Relaxed structures from a DFT study of these cases:
- an O vacancy with added H near the interface of HfO2/SiO2 on Si(001) (model 2)
- an O vacancy near the interface of HfO2/SiO2 on Si(001) (model 2)

They can include metastable forms and reference structures, such as a clean host or a free molecule. Learned potentials proposed many of the starting structures, and made any amorphous part.

A periodic cell (H5Hf33O130Si122, charge -1), relaxed in r2SCAN:
290
Lattice="10.8885 0 0 0 10.8885 0 -0.2638 -0.329 39.0348" pbc="T T T"
O 7.96 7.993 0.185
O 2.754 8.072 0.249
O 2.674 2.58 0.346
Si 9.032 9.183 0.549
Si 7.365 1.636 0.63
Si 1.663 6.897 0.591
Si 1.583 1.428 0.731
Si 8.984 3.446 0.71
Si 6.846 6.887 0.662
Si 3.855 9.195 0.731
Si 3.749 3.721 0.796
Si 10.787 8.031 1.725
Si 5.473 2.533 1.843
Si 8.037 5.246 1.894
Si 10.78 2.539 1.951
Si 2.683 10.734 2.031
Si 8.103 10.766 2.033
Si 2.626 5.32 2.069
Si 5.379 8.039 2.071
Si 9.471 6.646 3.188
Si 4.103 1.215 3.302
Si 1.214 3.95 3.339
Si 6.705 3.927 3.311
Si 1.229 9.346 3.254
Si 9.528 1.156 3.383
Si 4.034 6.639 3.397
Si 6.71 9.442 3.392
Si 2.674 2.584 4.627
Si 8.127 8.011 4.62
Si 8.106 2.565 4.653
Si 5.378 5.261 4.722
Si 10.77 5.325 4.671
Si 2.615 8.02 4.655
Si 10.854 10.685 4.721
Si 5.359 10.766 4.755
Si 1.339 1.202 6.013
Si 9.438 3.938 6.03
Si 1.275 6.659 6.027
Si 6.763 6.653 6.013
Si 3.973 9.375 6.045
Si 6.752 1.236 6.058
Si 4 3.921 6.062
Si 9.46 9.345 6.052
Si -0.049 2.568 7.352
Si 5.39 2.583 7.421
Si 2.638 5.306 7.392
Si 8.094 5.296 7.401
Si 5.372 8.005 7.365
Si 10.826 7.999 7.415
Si 2.65 10.742 7.42
Si 8.098 10.735 7.391
Si 9.475 1.216 8.729
Si 1.286 3.932 8.739
Si 6.729 9.363 8.736
Si 4.031 1.205 8.758
Si 6.748 3.953 8.789
Si 9.457 6.642 8.764
Si 4.01 6.665 8.755
Si 1.285 9.375 8.778
Si 2.668 2.585 10.083
Si 8.151 2.587 10.121
Si 5.372 5.319 10.127
Si 10.803 5.268 10.113
Si 2.67 8.036 10.143
Si 8.1 8.018 10.105
Si 5.38 10.717 10.103
Si 10.777 10.719 10.111
Si 1.281 1.208 11.385
Si 6.785 1.175 11.413
Si 1.259 6.652 11.442
Si 4.032 3.928 11.465
Si 6.742 6.688 11.482
Si 4.042 9.399 11.527
Si 9.418 9.371 11.516
Si 9.49 3.937 11.551
Si 5.447 2.522 12.748
Si 2.612 -0.084 12.787
Si 0.018 2.517 12.843
Si 2.636 5.311 12.773
Si 10.787 7.986 12.841
Si 8.067 5.323 12.864
Si 5.463 8.079 12.898
Si 8.044 10.736 12.89
Si 4.008 1.277 14.115
Si 4.034 6.663 14.093
Si 1.279 9.401 14.125
Si 9.487 1.175 14.181
Si 1.406 3.886 14.2
Si 6.733 3.874 14.179
Si 9.37 6.711 14.271
Si 6.702 9.479 14.424
Si 4.973 4.918 15.312
Si 10.576 4.992 15.305
Si 3.377 3.152 15.427
Si 2.86 8.22 15.377
Si 8.361 2.748 15.494
Si 10.621 10.497 15.51
Si 4.926 10.603 15.619
Si 8.31 8.332 15.738
O 9.462 3.913 15.788
O 3.906 9.35 15.947
O 9.564 9.348 16.013
O 2.164 7.451 16.626
H 0.372 0.227 16.701
H 5.302 5.257 16.726
O 0.412 5.418 16.676
O 7.938 2.165 16.944
O 5.018 0.552 17.011
O 3.638 2.782 17.024
O 7.712 7.841 17.181
Si 1.183 6.531 17.495
Si 4.594 1.818 17.93
O 0.044 7.498 18.112
O 7.467 10.335 18.192
Si 7.556 2.714 18.437
H 7.683 4.179 18.439
Si 7.512 8.841 18.52
O 5.943 2.426 18.591
O 2.034 5.648 18.561
O 3.712 7.499 19.103
O 3.574 1.497 19.177
O 4.277 9.976 19.443
O 6.265 8.218 19.471
O 8.583 2.178 19.592
Si 10.353 7.853 19.563
O 8.756 8.271 19.553
Si 2.996 6.188 19.727
Si 4.736 8.495 19.874
Si 3.663 0.322 20.248
O 4.145 5.184 20.216
O 0.52 8.768 20.32
O 10.094 6.485 20.433
O 10.556 3.713 20.679
O 6.752 5.705 20.727
Si 9.655 2.352 20.814
O 2.234 -0.151 20.937
O 10.688 1.051 20.902
O 1.995 6.547 20.972
Si 5.377 5.077 21.261
Hf 8.229 6.821 21.378
O 4.232 8.338 21.439
O 4.551 0.71 21.528
O 5.499 3.524 21.668
Hf 1.952 8.498 21.717
Hf 0.179 5.265 21.84
O 6.974 10.491 21.812
Si 0.981 0.515 21.863
O 8.839 2.329 22.233
O 9.097 8.705 22.284
Si 5.65 0.22 22.561
O 9.124 5.608 22.582
O 6.793 7.931 22.553
Si 7.653 9.324 22.718
O 0.688 10.013 22.703
O 1.542 1.645 22.838
O 5.043 5.721 22.781
O 0.566 7.343 22.996
O 2.035 4.982 23.162
O -0.126 3.894 23.269
O 6.022 1.484 23.529
O 2.902 8.168 23.532
Hf 5.353 3.557 23.608
Hf 4.909 7.713 23.585
O 5.299 9.96 23.687
Hf 9.048 3.217 23.965
Hf 10.379 8.808 24.006
Hf 1.556 3.176 24.125
O 7.95 9.905 24.211
O 3.65 2.789 24.32
O 7.167 3.943 24.286
Hf 1.965 6.528 24.477
O 8.976 7.658 24.971
O 10.71 2.337 25.215
O 3.817 6.524 25.181
O 6.139 7.491 25.247
Hf 6.609 0.356 25.281
O 8.216 1.802 25.323
O 0.013 10.203 25.429
O 0.703 5.207 25.453
O 0.666 7.798 25.638
O 5.194 4.35 25.864
O 9.083 4.443 25.925
Hf 9.98 6.294 26.134
O 5.796 1.922 26.241
O 1.992 3.227 26.151
Hf 9.775 0.776 26.32
Hf 3.894 2.722 26.414
Hf 7.138 3.57 26.413
Hf 7.545 8.525 26.36
O 5.638 10.005 26.466
O 8.168 10.458 26.617
Hf 5.168 6.29 26.744
Hf 0.196 3.664 27.04
Hf 1.173 9.364 27.135
O 3.076 8.771 27.24
O 3.317 0.952 27.291
O 6.823 5.206 27.541
O 8.983 7.538 27.469
O 9.722 2.274 27.708
O 6.316 7.75 27.801
O 0.069 0.009 27.901
O 10.664 5.494 27.905
Hf 4.46 10.12 28.156
O 7.252 2.784 28.328
O 3.845 3.497 28.32
O 3.834 6.197 28.255
O 0.746 7.969 28.489
O 1.092 2.713 28.566
O 6.452 10.116 29.084
Hf 2.887 1.884 29.185
O 2.336 10.004 29.243
Hf 9.925 7.085 29.292
Hf 2.718 7.709 29.285
O 4.594 0.833 29.469
Hf 10.516 1.342 29.459
Hf 7.154 4.478 29.528
Hf 6.596 1.255 29.581
O 4.472 8.583 29.641
O 8.61 0.746 29.674
O 8.846 5.435 29.785
Hf 6.427 8.119 29.821
Hf 4.127 4.781 29.998
O 5.925 6.029 29.997
O 8.563 8.418 30.063
O 5.631 3.194 30.262
O 1.509 1.227 30.507
O 2.712 6.025 30.54
O 2.89 3.274 30.822
O 10.506 10.447 30.818
O -0.161 6.394 31.006
O 10.487 2.814 31.056
O 1.807 8.197 31.116
Hf 1.641 10.165 31.203
Hf 8.524 10.277 31.242
O 7.837 3.768 31.378
O 6.969 1.085 31.523
Hf 9.687 4.681 31.581
O 6.785 9.131 31.667
Hf 1.384 2.706 32.031
O 4.948 4.751 32.147
O 3.387 10.345 32.09
Hf 6.117 2.864 32.312
Hf 1.538 6.497 32.267
O 0.786 4.554 32.514
O 5.304 7.446 32.673
O 1.141 0.726 32.927
O 4.628 1.64 32.87
Si 6.175 8.736 33.128
Si 4.721 6.001 33.188
O 8.854 10.327 33.222
Si 4.197 0.148 33.286
O 9.001 5.355 33.294
O 3.149 6.189 33.406
O 0.553 7.579 33.599
O 5.36 9.993 33.744
O 6.555 3.302 34.183
O 7.393 8.416 34.166
Si 1.686 0.913 34.439
O 1.606 2.609 34.4
O 5.611 5.748 34.507
O 3.172 0.335 34.579
Si 8.54 9.522 34.59
Si 9.243 5.127 34.861
O 10.197 3.8 35.021
Si 0.021 7.632 35.103
Si 6.397 4.521 35.205
O 9.9 8.895 35.237
Si 0.813 3.56 35.534
O 10.025 6.349 35.543
O 0.765 0.39 35.65
O 7.877 4.95 35.699
O 1.637 4.902 35.764
O 7.899 10.396 35.818
O 1.323 7.544 36.11
O 5.49 4.239 36.516
Si 1.938 6.172 36.74
O 0.75 2.661 36.878
O 3.558 6.191 36.918
Si 0.24 1.124 37.005
O 9.528 1.085 37.096
Si 8.353 -0.02 37.288
Si 4.69 5.193 37.539
O 7.126 0.68 38.112
O 1.167 5.881 38.155
O 8.998 9.649 38.169
O 0.859 0.448 38.33
H 9.098 3.501 38.359
O 5.766 6.071 38.373
O 3.924 4.141 38.475
H 4.22 9.46 38.557

A periodic cell (H5Hf33O130Si122, charge -1), relaxed in r2SCAN:
290
Lattice="10.8885 0 0 0 10.8885 0 -0.2638 -0.329 39.0348" pbc="T T T"
O 7.942 7.985 0.177
O 2.729 8.062 0.244
O 2.656 2.569 0.338
Si 9.012 9.175 0.543
Si 7.344 1.628 0.625
Si 1.639 6.887 0.586
Si 1.566 1.416 0.722
Si 8.962 3.437 0.705
Si 6.832 6.878 0.663
Si 3.834 9.183 0.724
Si 3.732 3.71 0.785
Si 10.763 8.018 1.72
Si 5.45 2.52 1.837
Si 10.759 2.525 1.939
Si 8.016 5.234 1.893
Si 2.66 10.72 2.024
Si 8.077 10.754 2.025
Si 2.603 5.305 2.057
Si 5.357 8.026 2.063
Si 9.448 6.633 3.186
Si 1.205 9.331 3.245
Si 4.079 1.2 3.296
Si 1.19 3.934 3.328
Si 6.681 3.912 3.305
Si 9.505 1.142 3.37
Si 4.01 6.623 3.386
Si 6.684 9.429 3.383
Si 8.082 2.545 4.641
Si 2.646 2.566 4.619
Si 2.588 7.999 4.643
Si 8.096 7.996 4.614
Si 5.349 5.243 4.712
Si 10.744 5.304 4.665
Si 5.331 10.747 4.747
Si 10.825 10.669 4.708
Si 1.308 1.183 6.003
Si 6.727 1.216 6.045
Si 9.408 3.916 6.022
Si 1.249 6.64 6.018
Si 6.729 6.635 6.003
Si 9.432 9.331 6.041
Si 3.942 9.351 6.034
Si 3.97 3.903 6.052
Si 10.805 2.543 7.346
Si 5.364 2.562 7.403
Si 2.606 5.284 7.385
Si 8.058 5.275 7.385
Si 5.332 7.979 7.359
Si 10.794 7.981 7.4
Si 2.615 10.715 7.404
Si 8.066 10.714 7.385
Si 4.004 1.178 8.727
Si 9.436 1.196 8.729
Si 1.251 3.909 8.729
Si 9.424 6.62 8.741
Si 6.697 9.332 8.722
Si 6.71 3.936 8.776
Si 3.971 6.638 8.758
Si 1.25 9.352 8.768
Si 2.646 2.553 10.05
Si 8.117 2.586 10.113
Si 5.33 5.285 10.131
Si 10.762 5.253 10.095
Si 2.617 8.003 10.143
Si 8.057 7.973 10.09
Si 5.345 10.691 10.075
Si 10.736 10.686 10.103
Si 1.253 1.19 11.345
Si 6.739 1.166 11.374
Si 3.983 3.885 11.463
Si 1.2 6.618 11.453
Si 6.717 6.637 11.488
Si 9.372 9.318 11.496
Si 4.01 9.368 11.496
Si 9.451 3.948 11.552
Si 5.412 2.489 12.744
Si 2.568 10.767 12.737
Si 0.014 2.533 12.786
Si 2.572 5.254 12.772
Si 8.012 10.727 12.817
Si 8.023 5.295 12.929
Si 10.701 7.925 12.867
Si 5.418 8.033 12.867
Si 3.937 1.246 14.075
Si 9.482 1.182 14.051
Si 3.998 6.592 14.057
Si 1.238 9.355 14.064
Si 6.702 3.796 14.223
Si 1.334 3.866 14.248
Si 6.648 9.492 14.331
Si 9.298 6.687 14.398
Si 4.929 4.866 15.312
Si 2.781 8.128 15.305
Si 3.338 3.099 15.428
Si 10.477 4.907 15.428
Si 10.646 10.564 15.403
Si 8.334 2.591 15.501
Si 4.826 10.526 15.53
Si 8.258 8.513 15.747
O 3.851 9.24 15.84
O 9.389 3.788 15.894
O 9.553 9.479 15.983
H 0.423 0.332 16.56
O 2.065 7.388 16.561
O 7.954 1.641 16.748
H 5.23 5.235 16.724
O 0.322 5.345 16.799
O 4.891 0.359 16.98
O 3.666 2.679 16.996
O 7.566 8.444 17.233
Si 1.15 6.49 17.523
Si 4.535 1.646 17.916
O 0.06 7.477 18.19
H 7.754 3.334 18.325
Si 7.606 1.829 18.411
O 7.501 -0.016 18.546
O 2.114 5.665 18.538
O 5.921 2.011 18.617
Si 7.584 9.303 18.651
O 3.445 1.428 19.143
O 3.978 7.384 19.099
O 4.117 9.911 19.428
O 8.906 8.7 19.456
O 8.785 1.801 19.636
Si 10.358 7.991 19.595
O 6.372 8.604 19.567
Si 3.081 6.179 19.713
Si 4.799 8.531 19.899
Si 3.651 0.308 20.255
O 4.132 5.106 20.279
O 0.597 8.829 20.337
O 9.996 6.643 20.507
O 10.522 3.761 20.631
O 6.735 5.84 20.718
Si 9.72 2.316 20.828
O 2.038 6.591 20.916
O 2.314 -0.16 21.099
O -0.025 1.138 21.064
Si 5.414 5.102 21.266
O 4.671 0.716 21.427
O 4.28 8.343 21.454
Hf 8.249 6.763 21.575
O 5.632 3.566 21.682
Hf 1.992 8.516 21.736
Hf 0.228 5.26 21.804
O 7.059 10.522 21.831
Si 1.089 0.53 22.026
O 8.87 2.373 22.238
O 9.123 8.682 22.308
Si 5.709 0.253 22.536
O 6.825 7.957 22.618
O 9.142 5.481 22.688
Si 7.698 9.347 22.744
O 5.086 5.741 22.797
O 0.721 10.005 22.782
O 1.696 1.588 23.042
O 0.59 7.346 22.993
O 2.072 5.032 23.135
O -0.015 3.832 23.169
O 6.049 1.518 23.514
Hf 5.421 3.599 23.615
Hf 4.933 7.737 23.609
O 2.933 8.197 23.554
O 5.344 9.997 23.665
Hf 9.114 3.302 23.934
Hf 10.417 8.822 24.044
Hf 1.624 3.232 24.167
O 8.011 9.931 24.23
O 3.707 2.876 24.346
O 7.217 3.998 24.302
Hf 1.993 6.552 24.476
O 8.989 7.668 24.98
O -0.13 2.408 25.234
O 3.847 6.538 25.19
Hf 6.655 0.403 25.269
O 8.266 1.851 25.292
O 6.163 7.531 25.268
O 0.71 5.221 25.413
O 0.039 10.227 25.46
O 0.693 7.819 25.642
O 5.253 4.389 25.892
O 9.125 4.485 25.945
O 5.847 1.961 26.233
O 2.049 3.301 26.188
Hf 10.013 6.332 26.152
Hf 9.807 0.829 26.315
Hf 3.95 2.766 26.431
Hf 7.197 3.61 26.422
Hf 7.572 8.573 26.378
O 5.681 10.046 26.457
O 8.201 10.513 26.624
Hf 5.206 6.319 26.758
Hf 0.228 3.702 27.049
O 3.11 8.799 27.243
Hf 1.206 9.414 27.165
O 3.357 0.988 27.286
O 9.017 7.585 27.481
O 6.878 5.249 27.554
O 9.743 2.318 27.713
O 6.342 7.791 27.813
O 0.097 0.061 27.909
O -0.171 5.538 27.91
Hf 4.496 10.15 28.147
O 7.274 2.816 28.336
O 3.883 3.523 28.339
O 3.866 6.224 28.265
O 0.771 8.006 28.499
O 1.117 2.744 28.573
O 6.479 10.146 29.085
Hf 2.91 1.908 29.185
O 2.349 10.041 29.227
Hf 9.951 7.119 29.305
Hf 2.748 7.731 29.285
O 4.619 0.857 29.469
Hf 10.534 1.378 29.465
Hf 7.183 4.509 29.537
Hf 6.619 1.286 29.586
O 4.491 8.621 29.646
O 8.632 0.777 29.681
O 8.886 5.453 29.78
Hf 6.444 8.148 29.835
Hf 4.153 4.804 30.013
O 5.952 6.059 30.006
O 8.58 8.442 30.078
O 5.66 3.22 30.273
O 1.529 1.256 30.508
O 2.73 6.048 30.541
O 2.916 3.295 30.83
O 10.526 10.471 30.817
O -0.145 6.435 31.023
O 10.508 2.844 31.065
O 1.84 8.227 31.117
Hf 1.66 10.195 31.199
Hf 8.545 10.305 31.246
O 7.862 3.801 31.385
O 6.994 1.113 31.529
Hf 9.711 4.712 31.59
O 6.796 9.171 31.67
Hf 1.405 2.732 32.036
O 3.407 10.382 32.083
O 4.967 4.775 32.153
Hf 6.143 2.886 32.317
Hf 1.561 6.53 32.272
O 0.811 4.584 32.515
O 5.327 7.468 32.665
O 1.153 0.743 32.921
O 4.655 1.664 32.886
Si 6.189 8.761 33.128
Si 4.741 6.027 33.191
O 8.875 10.347 33.225
Si 4.212 0.172 33.291
O 9.014 5.385 33.299
O 3.17 6.22 33.41
O 0.574 7.606 33.606
O 5.367 10.009 33.752
O 6.584 3.332 34.184
O 7.41 8.433 34.158
Si 1.69 0.926 34.435
O 1.607 2.623 34.398
O 5.629 5.777 34.511
O 3.178 0.354 34.578
Si 8.555 9.538 34.59
Si 9.25 5.149 34.866
O 10.197 3.816 35.019
Si 0.036 7.651 35.108
Si 6.411 4.546 35.209
O 9.911 8.912 35.242
Si 0.811 3.57 35.534
O 10.041 6.367 35.546
O 0.763 0.4 35.638
O 7.887 4.98 35.709
O 1.638 4.91 35.759
O 7.899 10.405 35.813
O 1.334 7.557 36.118
O 5.49 4.244 36.505
Si 1.935 6.176 36.742
O 0.744 2.665 36.874
O 3.554 6.189 36.925
Si 0.235 1.127 36.997
O 9.523 1.086 37.095
Si 8.347 -0.018 37.287
Si 4.682 5.183 37.537
O 7.115 0.679 38.104
O 1.15 5.873 38.147
O 8.985 9.647 38.166
O 0.854 0.439 38.316
H 9.07 3.494 38.353
O 5.756 6.055 38.375
O 3.916 4.12 38.46
H 4.197 9.447 38.548

A periodic cell (H5Hf33O130Si122, charge -1), relaxed in r2SCAN:
290
Lattice="10.8885 0 0 0 10.8885 0 -0.2638 -0.329 39.0348" pbc="T T T"
O 7.96 7.977 0.178
O 2.756 8.05 0.237
O 2.675 2.563 0.337
Si 7.36 1.62 0.639
Si 1.661 6.882 0.593
Si 9.031 9.166 0.552
Si 1.584 1.413 0.735
Si 8.983 3.427 0.718
Si 6.85 6.872 0.673
Si 3.856 9.174 0.733
Si 3.751 3.701 0.794
Si 10.787 8.013 1.727
Si 5.471 2.515 1.851
Si 8.039 5.228 1.903
Si 10.781 2.52 1.956
Si 2.682 10.713 2.031
Si 8.101 10.748 2.035
Si 2.627 5.301 2.065
Si 5.378 8.02 2.076
Si 9.475 6.627 3.194
Si 4.102 1.191 3.308
Si 1.217 3.93 3.342
Si 6.707 3.905 3.319
Si 1.231 9.325 3.259
Si 9.529 1.133 3.386
Si 4.035 6.615 3.4
Si 6.71 9.421 3.396
Si 2.675 2.562 4.632
Si 8.129 7.991 4.625
Si 8.109 2.54 4.66
Si 5.379 5.238 4.726
Si 10.773 5.303 4.678
Si 2.616 7.995 4.661
Si 10.853 10.663 4.725
Si 5.359 10.742 4.761
Si 1.339 1.179 6.018
Si 9.442 3.913 6.037
Si 1.278 6.634 6.038
Si 6.766 6.631 6.014
Si 6.754 1.209 6.065
Si 4.002 3.897 6.067
Si 3.975 9.346 6.053
Si 9.461 9.324 6.059
Si -0.046 2.542 7.363
Si 5.393 2.558 7.425
Si 2.642 5.278 7.403
Si 8.096 5.274 7.401
Si 5.374 7.973 7.372
Si 10.824 7.977 7.422
Si 2.646 10.713 7.422
Si 8.097 10.71 7.406
Si 9.474 1.194 8.744
Si 6.735 9.321 8.747
Si 4.032 1.175 8.754
Si 1.292 3.904 8.753
Si 6.747 3.936 8.79
Si 4.014 6.635 8.769
Si 9.459 6.612 8.769
Si 1.283 9.351 8.786
Si 2.679 2.549 10.093
Si 8.156 2.59 10.126
Si -0.067 5.259 10.119
Si 5.371 5.282 10.149
Si 2.658 7.994 10.147
Si 8.104 7.974 10.124
Si 5.378 10.684 10.094
Si 10.759 10.676 10.123
Si 1.276 1.173 11.378
Si 6.782 1.159 11.38
Si 4.036 3.884 11.498
Si 6.756 6.63 11.512
Si 1.231 6.657 11.476
Si 9.457 9.278 11.539
Si 4.032 9.366 11.515
Si 9.499 3.951 11.563
Si 0.031 2.52 12.817
Si 5.457 2.456 12.777
Si 2.616 5.282 12.775
Si 2.574 10.736 12.78
Si 8.059 10.707 12.804
Si 8.047 5.255 12.936
Si 10.655 7.801 12.947
Si 5.445 8.033 12.884
Si 9.505 1.136 14.087
Si 3.945 1.239 14.089
Si 4.033 6.607 14.1
Si 1.23 9.279 14.051
Si 6.747 3.758 14.25
Si 1.36 3.893 14.226
Si 6.677 9.512 14.325
Si 8.921 6.434 14.8
Si 4.977 4.858 15.312
Si 2.809 8.154 15.347
Si 3.365 3.119 15.407
Si 10.686 10.513 15.416
Si 10.498 4.848 15.466
Si 4.859 10.543 15.543
Si 8.402 2.568 15.552
H 7.896 5.742 15.744
Si 8.277 8.525 15.748
O 3.862 9.288 15.912
O 9.579 3.601 16.006
O 9.543 9.514 16.08
H 0.478 0.304 16.557
O 2.106 7.424 16.635
H 5.251 5.192 16.74
O 0.433 5.286 16.795
O 8.002 1.791 16.941
O 5.041 0.393 17.012
O 3.753 2.703 16.992
O 7.511 8.432 17.23
Si 1.183 6.469 17.523
Si 4.625 1.694 17.899
O 0.03 7.394 18.195
Si 7.572 1.476 18.464
O 6.053 2.097 18.612
O 2.109 5.659 18.593
O 7.538 -0.147 18.666
Si 7.56 9.132 18.677
O 3.893 7.455 19.143
O 3.577 1.501 19.163
O 8.88 8.589 19.478
O 4.182 9.977 19.463
O 8.622 2.094 19.555
Si 10.358 7.918 19.596
O 6.339 8.528 19.602
Si 3.058 6.206 19.752
Si 4.762 8.557 19.939
Si 3.634 0.357 20.266
O 4.15 5.168 20.298
O 0.576 8.796 20.321
O 10.483 3.81 20.612
O 9.991 6.606 20.554
Si 9.637 2.411 20.805
O 6.762 5.818 20.774
O 2.222 -0.099 20.983
O 10.71 1.151 20.985
O 2.021 6.598 20.972
Si 5.409 5.125 21.306
O 4.565 0.726 21.526
O 4.254 8.39 21.495
Hf 8.255 6.761 21.642
O 5.58 3.577 21.702
Hf 0.236 5.279 21.83
Hf 1.948 8.542 21.756
O 6.981 10.511 21.768
Si 0.993 0.569 21.927
O 8.788 2.452 22.203
O 9.109 8.684 22.266
Si 5.681 0.26 22.552
O 6.821 7.985 22.655
Si 7.699 9.385 22.701
O 0.661 10.052 22.722
O 9.157 5.496 22.774
O 5.075 5.77 22.825
O 1.617 1.637 22.923
O 0.562 7.39 23.013
O -0.027 3.805 23.136
O 2.048 5.048 23.161
O 6.075 1.528 23.5
Hf 5.392 3.568 23.637
Hf 4.916 7.744 23.637
O 2.912 8.229 23.576
O 5.381 10.02 23.717
Hf 9.096 3.345 23.934
Hf 1.61 3.225 24.145
Hf 10.367 8.887 24.059
O 8.118 10.065 24.113
O 3.678 2.806 24.33
O 7.189 4.012 24.301
Hf 1.958 6.586 24.497
O 8.952 7.747 25.014
O -0.133 2.43 25.227
O 3.82 6.551 25.195
Hf 6.679 0.394 25.252
O 8.26 1.876 25.288
O 6.147 7.525 25.302
O 0.661 5.252 25.4
O 0.076 10.279 25.446
O 0.657 7.854 25.657
O 5.209 4.359 25.886
O 9.097 4.502 25.937
O 5.832 1.941 26.201
O 2.045 3.345 26.167
Hf 9.97 6.359 26.15
Hf 9.806 0.85 26.303
Hf 3.914 2.709 26.434
Hf 7.171 3.601 26.415
Hf 7.497 8.565 26.47
O 5.712 10.025 26.465
O 8.213 10.496 26.577
Hf 5.168 6.284 26.765
Hf 0.224 3.725 27.043
O 3.313 0.916 27.227
Hf 1.215 9.454 27.173
O 3.1 8.747 27.282
O 6.847 5.237 27.546
O 8.954 7.557 27.514
O 9.728 2.341 27.7
O 0.062 0.069 27.905
O -0.172 5.567 27.898
O 6.253 7.768 27.865
Hf 4.508 10.095 28.154
O 7.254 2.803 28.323
O 3.852 3.422 28.344
O 3.822 6.147 28.253
O 1.11 2.719 28.545
O 0.75 8.057 28.514
O 6.462 10.094 29.105
Hf 2.846 1.774 29.166
O 2.354 10.173 29.203
Hf 9.927 7.131 29.317
Hf 2.727 7.657 29.262
O 4.63 0.843 29.405
Hf 10.491 1.385 29.461
Hf 7.166 4.496 29.537
O 8.61 0.741 29.638
Hf 6.611 1.271 29.573
O 4.434 8.587 29.673
O 8.87 5.45 29.768
Hf 6.386 8.1 29.912
Hf 4.11 4.704 30.009
O 5.907 6.01 30.006
O 8.526 8.402 30.107
O 5.66 3.181 30.271
O 1.449 1.248 30.521
O 2.695 5.987 30.517
O 2.902 3.205 30.828
O 10.494 10.438 30.802
O -0.163 6.446 31.022
O 10.47 2.845 31.058
O 1.85 8.216 31.076
Hf 1.629 10.186 31.192
Hf 8.515 10.295 31.248
O 7.848 3.805 31.383
O 7.015 1.102 31.512
Hf 9.696 4.72 31.586
O 6.757 9.201 31.684
Hf 1.368 2.713 32.038
O 4.936 4.717 32.149
O 3.382 10.402 32.058
Hf 6.147 2.863 32.327
Hf 1.557 6.527 32.258
O 0.805 4.583 32.492
O 5.392 7.406 32.583
O 1.12 0.72 32.92
O 4.708 1.605 32.912
Si 6.181 8.725 33.134
Si 4.751 5.997 33.158
O 8.856 10.334 33.22
Si 4.192 0.135 33.297
O 9.007 5.393 33.291
O 3.188 6.249 33.367
O 0.588 7.611 33.594
O 5.291 9.915 33.768
O 6.595 3.334 34.179
O 7.407 8.418 34.156
Si 1.664 0.913 34.435
O 1.588 2.612 34.38
O 5.629 5.769 34.484
O 3.151 0.338 34.565
Si 8.551 9.529 34.595
Si 9.252 5.153 34.86
O 10.196 3.818 35
Si 0.05 7.65 35.102
Si 6.413 4.549 35.207
O 9.919 8.907 35.223
Si 0.807 3.569 35.53
O 10.051 6.368 35.529
O 0.75 0.394 35.644
O 1.64 4.907 35.748
O 7.888 4.993 35.699
O 7.899 10.39 35.818
O 1.348 7.548 36.105
O 5.494 4.25 36.496
Si 1.946 6.168 36.746
O 0.739 2.663 36.864
O 3.565 6.177 36.917
Si 0.231 1.124 37.01
O 9.519 1.079 37.089
Si 8.349 -0.03 37.299
Si 4.693 5.179 37.549
O 7.119 0.668 38.112
O 1.162 5.872 38.146
O 8.996 9.634 38.164
O 0.858 0.445 38.323
H 9.092 3.481 38.364
O 5.771 6.051 38.378
O 3.931 4.108 38.461
H 4.222 9.438 38.558
